First-principles data

formula & space group & system & functional & remark & softest optical mode frequency at q = 0 (negative if unstable) [cm^-1] \\
\hline
monoclinic AlNbO4 & P21/c & - & SevenNet-l3i5 (machine-learned potential) & - & -228.8 \\
trigonal AuCu2Bi3 & P-3m1 & - & PET-OMat-S (machine-learned potential) & - & 28.52 \\
Li2AuGe & F-43m & - & DFT-PBE & - & 123.1 \\
hexagonal Ge2Sb2Te5 & P-3m1 & (0001) in-plane biaxial strain of -2.4%, no out-of-plane cell relaxation & rVV10 & - & -27.06 \\
monoclinic B6N5Sb & Cm & - & GFN1-xTB (tight binding) & doubtful: it relaxed to a cell whose proportions differ from the given one's by over 8% & 13.94 \\
trigonal InGa3Al2N6 & P3m1 & - & PET-MAD-S 1.6 (machine-learned potential) & - & 66.02 \\
hcp Ag & - & +0.5% uniaxial strain parallel to [0001] & PET-OMAD-S (machine-learned potential) & - & 77.25 \\
WC-type CrC & P-6m2 & -1% (0001) biaxial strain & MACE-MPA-0 (machine-learned potential) & - & 397.5 \\
AgI-IV & - & - & SevenNet-0+D3(BJ) (machine-learned potential) & - & 25.54 \\
B2 NiAl & - & -0.8% (111) biaxial strain & EAM (force field) & - & 319.9 \\
ZrPtS4 & - & 2D slab, -2% in-plane uniaxial strain perpendicular to the shortest lattice vector & GFN1-xTB (tight binding) & - & -40.31 \\
beta-Sn3N4 & - & +2% (0001) biaxial strain & PET-MAD-S 1.6 (machine-learned potential) & - & 59.45 \\
ZrTiO4 & C2/m & +1.5% biaxial strain in the (010) plane, other dimensions held & PET-OMat-S (machine-learned potential) & - & 93.79 \\
monoclinic Mg3Pb3Zn2S8 & C2/m & - & MACE-MPA-0+D3(BJ) (machine-learned potential) & - & -32.27 \\
cubic Nb4N & Pm-3m & - & DFT-PBEsol & - & 138.1 \\
monoclinic MoCrO3S3 & Pm & - & PET-OMAD-S+D3(BJ) (machine-learned potential) & - & 55.18 \\
La2Ti2O7 pyrochlore & - & (001) in-plane biaxial strain of +2%, no out-of-plane cell relaxation & MACE-MPA-0 (machine-learned potential) & - & -218.0 \\
cubic SnS2 & Fd-3m & +1% uniaxial strain parallel to [110] & DFT-PBEsol & - & 57.26 \\
InS & - & 2D slab & PET-OMat-S (machine-learned potential) & - & 35.58 \\
hcp Sc & - & +0.75% (10-10) biaxial strain & MACE-MPA-0 (machine-learned potential) & - & 133.7 \\
BaTiS3 & R3m & - & MACE-MPA-0 (machine-learned potential) & - & 77.40 \\
cubic CdPdAl2 & Fm-3m & - & DFT-PBE & - & 40.80 \\
rhombohedral ScAlO3 & R3 & - & SevenNet-l3i5 (machine-learned potential) & - & 191.5 \\
tetragonal Ag3In2Sn & P4/mmm & - & DFT (LDA) & - & 18.44 \\